{"formula": "Bi2Ag", "sg": "P-3m1, no. 164", "xc": "DFT (PBEsol)", "lowest optical phonon at the zone centre (negative if imaginary) [cm⁻¹]": 58.80}
{"formula": "C2N2O3", "sg": "Pnma, no. 62", "xc": "r2SCAN+D3(BJ)", "lowest optical phonon at the zone centre (negative if imaginary) [cm⁻¹]": 29.74}
{"formula": "LiTaOsSn", "sg": "F-43m", "xc": "optB88-vdW", "lowest optical phonon at the zone centre (negative if imaginary) [cm⁻¹]": 144.6}
{"formula": "Sn4Ir2Mn", "sg": "R-3m, no. 166", "xc": "r2SCAN meta-GGA", "remark": "not the ground state; doubtful: it relaxed to a cell whose proportions differ from the given one's by over 8%", "lowest optical phonon at the zone centre (negative if imaginary) [cm⁻¹]": 49.38}
{"formula": "GdAgOS", "sg": "P4/nmm", "xc": "HSE06 hybrid DFT", "lowest optical phonon at the zone centre (negative if imaginary) [cm⁻¹]": 29.76}
{"formula": "Nb2Mo5", "sg": "I4/mmm", "xc": "SevenNet-l3i5 (machine-learned potential)", "lowest optical phonon at the zone centre (negative if imaginary) [cm⁻¹]": 65.08}
{"formula": "Ba4SbTe2I", "sg": "I4/mmm, no. 139", "xc": "PET-MAD-S 1.6+D3(BJ) (machine-learned potential)", "lowest optical phonon at the zone centre (negative if imaginary) [cm⁻¹]": 38.04}
{"formula": "PtNiNb", "sg": "Pma2, no. 28", "xc": "DFT (PBEsol)", "lowest optical phonon at the zone centre (negative if imaginary) [cm⁻¹]": -38.72}
{"formula": "SnGeSi2O8", "sg": "P3", "xc": "PET-OMAD-S (machine-learned potential)", "lowest optical phonon at the zone centre (negative if imaginary) [cm⁻¹]": -69.30}
{"formula": "C7H12Cl6N6O6", "sg": "C2, no. 5", "case": "under 3 GPa", "xc": "PET-OMat-S+D3(BJ) (machine-learned potential)", "lowest optical phonon at the zone centre (negative if imaginary) [cm⁻¹]": 47.42}
{"formula": "Sr2MoO5", "sg": "I4mm", "xc": "MACE-MPA-0+D3(BJ) (machine-learned potential)", "lowest optical phonon at the zone centre (negative if imaginary) [cm⁻¹]": -37.61}
{"formula": "In4TlI5", "sg": "R-3m, no. 166", "xc": "PBEsol0", "lowest optical phonon at the zone centre (negative if imaginary) [cm⁻¹]": 23.82}
{"formula": "Zn5MgSe6", "sg": "P3m1, no. 156", "xc": "DFT (PBEsol)", "lowest optical phonon at the zone centre (negative if imaginary) [cm⁻¹]": 31.46, "mean electronic relative permittivity": 6.931, "long-wavelength refractive index (mean over directions)": 2.633}
{"formula": "FeCo3Sc2", "sg": "P63/mmc, no. 194", "xc": "SevenNet-l3i5 (machine-learned potential)", "lowest optical phonon at the zone centre (negative if imaginary) [cm⁻¹]": 84.23}
{"formula": "C8H20AsLiO4", "sg": "C2/c, no. 15", "xc": "r2SCAN+D3(BJ)", "lowest optical phonon at the zone centre (negative if imaginary) [cm⁻¹]": 25.16}
{"formula": "Bi2ZnK2Rb2", "sg": "R-3m, no. 166", "xc": "N12", "lowest optical phonon at the zone centre (negative if imaginary) [cm⁻¹]": 15.45}